Al₃PAs₂ (P6₃mc), Si_As (site 1 of 2), 1/16 substitution / HSE06 (remark: doubtful: it includes the strain energy of another functional's geometry) / ΔE_sub: 2.6 eV
Mo₂Ti₂S₅Te₃ (P3m1), Vac_S⁰ (site 3 of 5), simulation box of 36 atoms / rVV10 / density of electronic states g(E) within roughly 0.4 eV on either side of the Fermi level: 0.400 states/eV per atom
Pt₄WMo (P6/mmm) / PBEsol / density of electronic states g(E) within roughly 0.4 eV on either side of the Fermi level: 0.763 states/eV per atom / ΔE_mix vs. P6/mmm MoPt₂ and P6/mmm WPt₂: -2.266 meV/atom
Pt₂Se₃Te (C2/m) / rev-vdW-DF2 / unit-cell parameter a: 12.08 Å / lattice constant b: 3.865 Å / c-axis length: 12.06 Å / volumetric mass density: 9.651 g/cm³ / average distance from each atom to its closest neighbor: 2.570 Å / conventional unit-cell parameter β: 112.8 degrees
NbSr₆O₈ (I4/mmm), Cl_O (6-fold site), 1/16 substitution / optPBE-vdW / density of electronic states g(E) within roughly 0.4 eV on either side of the Fermi level: 0.459 states/eV per atom
Cd3S2Se (Cc) / r2SCAN / calculated direct gap Eg,dir: 1.417 eV
Cs₂Se₂O₅ (P1), Sb_Se (6-fold site), 1/6 substitution / PBEsol / mean dopant-site bond length (CN = 2): 1.889 Å / volume change per atom: -5.703 %
CaLa2Ir (R-3m) / PET-OMAD-S (machine-learned potential) / Hill-averaged shear modulus GH: 4.91 GPa / Young's modulus (Voigt–Reuss–Hill average): 13.65 GPa / second-order elastic constant C11: 32.25 GPa / second-order elastic constant C12: 14.15 GPa / second-order elastic constant C13: 16.10 GPa / second-order elastic constant C33: 30.52 GPa
Zr₃YN₄ (Cmmm), Vac_N⁰ (next to 2 Y and 4 Zr), 32-site supercell, all Δμ = 0 relative to the elemental phases / PBEsol / ΔEf: 3.8 eV
tetraberyllium boride (P4/nmm), (100) slab, thickness t = 5.0 Å / HSE06 / density of electronic states g(E) within roughly 0.2 eV on either side of the Fermi level: 0.181 states/eV per atom
TiZrAs₂ (P-3m1) / PBEsol / lowest zone-center optical phonon frequency (negative if imaginary): 106.8 cm-1
MoV₄ (R-3m), (0001) slab, thickness t = 13.0 Å / HSE06 / WF: 3.9 eV
Cu₄Pd (C2/m), (010) slab, thickness t = 7.3 Å / HSE06 / calculated energy band gap: 0.0 eV
wurtzite-stannite Cu₂MgSiS₄, B_Si, 1/4 substitution / HSE06 / ΔE_sub: 2.1 eV
tantalum arsenide (I4₁md), Cd_Ta, 1/18 substitution / r2SCAN+rVV10 / ΔE_sub: 3.5 eV
SnSi3C2Ge2 (Fmm2) / MACE-MPA-0 (machine-learned potential) (remark: doubtful: it relaxed to a cell whose proportions differ from the given one's by over 8%; without LO-TO splitting) / highest-frequency Γ mode without LO–TO splitting: 603 cm-1
Fe6CSi2 (P-62m), As substituting for Si, 1 in 6 / r2SCAN / density of electronic states g(E) within roughly 0.4 eV on either side of the Fermi level: 0.492 states/eV per atom / spin polarization P close to the Fermi level: -55.32 % / total spin magnetic moment of the cell: 37.95 μ_B / maximum local spin moment: 2.431 μ_B
BaAuO2 (C2/m), (110) surface, 8.8 Å film / r2SCAN / WF: 5.1 eV
AgCuPS4 (I-4), Ge substituting for P, 1 in 5 / r2SCAN / density of electronic states g(E) within roughly 0.4 eV on either side of the Fermi level: 0.604 states/eV per atom
Al₃CuCo (R3m) / EAM (force field) / second-order elastic constant C44: 33.73 GPa / Poisson's ratio (Voigt–Reuss–Hill average): 0.322 / polycrystalline P-wave velocity: 5.308 km s⁻¹ / transverse acoustic velocity vT in polycrystalline form: 2.721 km s⁻¹ / ΘD (elastic): 371.3 K
Be₄KAs₃ (P4/mmm), Vac_Be⁰, simulation box of 32 atoms / HSE06 (remark: doubtful) / calculated largest energy gap near the Fermi level: 0.582 eV
Ga₅InAl₂As₇Sb (Pm) / r2SCAN / ΔHf: -0.4 eV atom⁻¹
W₂Se₃Te (P2/m), 2D slab, 2-layer-thick film / LDA / electron affinity χ: 3.7 eV
NbMg₄SbAs₆ (Cm) / LAK / E_onset (α = 10 μm⁻¹): 1.771 eV / reflectivity R(λ = 589 nm): 36.28 % / refractive index at 589 nm: 3.623 / k at 589 nm: 1.171 / refractive index at 193 nm: 1.695 / k at 193 nm: 1.957